transition-state theory on ωB97M-V//r2SCAN+rVV10 run on methylated amorphous SiO2 as a model for SiOCH, with 2.8 Si–CH3 nm⁻² and 1.4 OH nm⁻², reaction RuCpEt(CO)2 → Ru(C5H5)Et(CO)* + CO (RuCpEt(CO)2 = dicarbonyl(cyclopentadienyl)(ethyl)ruthenium) at a full inhibitor layer of acetic acid (bound by AcOH + OH* → C2H3O2* + H2O; 0.7 per nm²), 1.45 nm² cell, gas at 10 Pa (remark: not checked against measurements; from a constrained structure, not a true saddle; one patch of a glass that a learned potential made; the slab may have a lower form; with estimated vibrations) finished: log10(k/s⁻¹) from the adsorbed state at 250 °C = -6.2
transition-state theory on rev-vdW-DF2//r2SCAN+rVV10 run on bare Ru(0001), reaction Ta(NMe2)5 → Ta(NMe2)4* + NMe2* (Ta(NMe2)5 = pentakis(dimethylamido)tantalum) at a full inhibitor layer of bis(dimethylamino)dimethylsilane (bound by SiMe2(NMe2)2 → SiC6H17N2* + ½ H2; 1.9 per nm²), less one molecule per cell,, 1.57 nm² cell, gas at 10 Pa (remark: not checked against measurements; an unconfirmed saddle; the inhibitors move aside, over an unknown barrier; with estimated vibrations) finished: log10(k/s⁻¹) from the adsorbed state at 250 °C = -1.6
transition-state theory on optB88-vdW//r2SCAN+rVV10 run on TiN(111) ending in a complete oxygen layer at the would-be nitrogen sites, with every third O atom bonded to H, reaction O-[C5H13O2Si]* + Hf(NMe2)4 → O-Hf(NMe2)3* + [C5H13O2Si]NMe2 (Hf(NMe2)4 = tetrakis(dimethylamido)hafnium) at a full inhibitor layer of trimethoxy(propyl)silane (bound by Si(nPr)(OMe)3 + H* → SiC5H13O2* + CH4O; 1.8 per nm²), 1.62 nm² cell, gas at 10 Pa (remark: not checked against measurements; from a constrained structure, not a true saddle; other bonds change too; with estimated vibrations) finished: log10(k/s⁻¹) from the adsorbed state at 250 °C = -34.6
transition-state theory on rev-vdW-DF2//r2SCAN+rVV10 run on amorphous HfO2 with 6.7×10¹⁴ OH/cm², reaction O-H* + Hf(NMe2)4 → O-Hf(NMe2)3* + HNMe2 (Hf(NMe2)4 = tetrakis(dimethylamido)hafnium) at a full inhibitor layer of ethanol (bound by EtOH + OH* → C2H5O* + H2O; 5.9 per nm²), 1.19 nm² cell, gas at 10 Pa (remark: not checked against measurements; a lower path may exist; from a constrained structure, not a true saddle; one patch of a glass that a learned potential made; with estimated vibrations) finished: log10(k/s⁻¹) from the adsorbed state at 250 °C = -32.7
transition-state theory on optB88-vdW//r2SCAN+rVV10 run on a-Si3N4 slab terminated by NH2 (4.3 nm⁻²) and NH (4.3 nm⁻²), reaction N-H* + Ru(EtCp)(dmpd) → N-Ru(dmpd)* + EtCpH (Ru(EtCp)(dmpd) = (2,4-dimethylpentadienyl)(ethylcyclopentadienyl)ruthenium) at a full inhibitor layer of butanal (bound by butanal → C4H8O*; 0.9 per nm²), 1.16 nm² cell, gas at 10 Pa (remark: not checked against measurements; crowded by its periodic images; its edge-sharing tetrahedra may be unusually reactive; one patch of a glass that a learned potential made; the slab has a lower form; with estimated vibrations) finished: log10(k/s⁻¹) from the adsorbed state at 250 °C = -6.0
transition-state theory on optB88-vdW//r2SCAN+rVV10 run on Cu2O(100) with 5.6×10¹⁴ cm⁻² bridging OH (copper native oxide model), reaction C4H12NSi* + H2O → C4H13NOSi + H* at a full inhibitor layer of bis(dimethylamino)dimethylsilane (bound by SiMe2(NMe2)2 + H* → SiC4H12N* + C2H7N; 1.4 per nm²), 1.43 nm² cell, gas at 10 Pa (remark: r2SCAN+rVV10 missed its lab check on layers' densities and losses; with estimated vibrations) finished: log10(k/s⁻¹) from the adsorbed state at 250 °C = -4.2
transition-state theory on optB88-vdW//r2SCAN+rVV10 run on amorphous Ta2O5 with 4.7×10¹⁴ OH/cm², reaction O-[C3H9Si]* + Hf(NMe2)4 → O-Hf(NMe2)3* + [C3H9Si]NMe2 (Hf(NMe2)4 = tetrakis(dimethylamido)hafnium) at a full inhibitor layer of (dimethylamino)trimethylsilane (bound by SiMe3(NMe2) + H* → SiC3H9* + C2H7N; 3.9 per nm²), less one molecule per cell,, 1.27 nm² cell, gas at 10 Pa (remark: not checked against measurements; from a constrained structure, not a true saddle; one patch of a glass that a learned potential made; the slab has a lower form; with estimated vibrations) finished: log10(k/s⁻¹) from the adsorbed state at 250 °C = -9.5
transition-state theory on optB88-vdW//r2SCAN+rVV10 run on amorphous Al2O3 with 7.2×10¹⁴ OH/cm², reaction O-[C4H12NSi]* + MoCl5 → O-MoCl4* + [C4H12NSi]Cl at a full inhibitor layer of bis(dimethylamino)dimethylsilane (bound by SiMe2(NMe2)2 + H* → SiC4H12N* + C2H7N; 1.8 per nm²), 1.11 nm² cell, gas at 10 Pa (remark: not checked against measurements; an unconfirmed saddle; one patch of a glass that a learned potential made; other bonds change too; the slab has a lower form; with estimated vibrations) finished: log10(k/s⁻¹) from the adsorbed state at 400 °C = 2.1
transition-state theory on optB88-vdW//r2SCAN+rVV10 run on amorphous TiO2 with 4.1×10¹⁴ OH/cm², reaction O-[C5H13O2Si]* + MoCl5 → O-MoCl4* + [C5H13O2Si]Cl* at a full inhibitor layer of trimethoxy(propyl)silane (bound by Si(nPr)(OMe)3 + H* → SiC5H13O2* + CH4O; 2.0 per nm²), less one molecule per cell,, 1.46 nm² cell, gas at 10 Pa (remark: not checked against measurements; from a constrained structure, not a true saddle; one patch of a glass that a learned potential made; the true top may be higher; with estimated vibrations) finished: log10(k/s⁻¹) from the adsorbed state at 400 °C = 2.9
transition-state theory on optB88-vdW//r2SCAN+rVV10 run on clean W(110) surface, reaction Hf(NMe2)4 → Hf(NMe2)3* + NMe2* (Hf(NMe2)4 = tetrakis(dimethylamido)hafnium) at a full inhibitor layer of HCOOH (bound by HCOOH → CHO2* + ½ H2; 7.4 per nm²), 1.48 nm² cell, gas at 10 Pa (remark: not checked against measurements; from a constrained structure, not a true saddle; the inhibitors move aside, over an unknown barrier; with estimated vibrations) finished: log10(k/s⁻¹) from the adsorbed state at 250 °C = -24.4
transition-state theory on rev-vdW-DF2//r2SCAN+rVV10 run on clean C54-TiSi2(001), reaction MoO2Br2 → MoOBr2* + O*, 1.57 nm² cell, gas at 10 Pa (remark: this method missed its lab check on sticking probabilities; a higher saddle may lie on the way; includes a rearrangement of the surface; its electronic state is in doubt; other bonds change too; the slab has a lower form; with estimated vibrations) finished: log10(k/s⁻¹) from the adsorbed state at 250 °C = 9.7
transition-state theory on optB88-vdW//r2SCAN+rVV10 run on clean Cu(111) surface, reaction [C6H5N]H* + RuO4 → [C6H5N]ORuO2(OH)* at a full inhibitor layer of aniline (bound by aniline → C6H6N* + ½ H2; 5.4 per nm²), less one molecule per cell,, 1.48 nm² cell, gas at 10 Pa (remark: not checked against measurements; the adsorbed precursor is ionized, so this holds only at about one per cell; with estimated vibrations) finished: log10(k/s⁻¹) from the adsorbed state at 250 °C = 3.6